Calculated properties

ordered W₀.₂₅Mo₀.₇₅S₂ [Imm2], uniaxial strain ∥ [001]: -3%, transverse dimensions constant | r²SCAN+D3(BJ) | theoretical minimum direct energy gap 1.638 eV
In₄TeSeS₂, ultrathin sheet | PBEsol | directional harmonic mean hole mass ⟨1/mh*⟩⁻¹ 0.230 mₑ
RuNiAl₄ [I4/mmm] | PET-OMat-S (machine-learned potential) | cell volume per atom 16 A^3/atom
Ta₂S₅ [Pbam] | r2SCAN | theoretical bandgap energy 0.8 eV
AgO [P4₂/mmc] | PBE (remark: without LO-TO splitting) | highest optical phonon frequency at Γ 445 cm-1
Ba2RuVO6 [P4/mmm], +2% uniaxial strain along [110] | MACE-MPA-0 (machine-learned potential) | cell volume per atom 13 A^3/atom
ordered WS₀.₇₅Se₁.₂₅ [P3m1], (0001) biaxial strain, ε = -2% | r²SCAN+D3(BJ) | directional harmonic mean hole mass ⟨1/mh*⟩⁻¹ 0.976 mₑ | energy difference ΔE with respect to the unstrained lattice 13.84 meV/atom | mean biaxial stress (tension positive) -5.772 GPa
CrTiN2 [P4/mmm] | PBE | net spin moment 0.6 μB/atom